Simulation summary

Within r2SCAN with spin–orbit coupling, monoclinic GaIn2BiS6 (P21/m) is found to have a undoped conductivity over relaxation time (900 K) of 7.1e-05 ×10¹⁸ per Ω m s.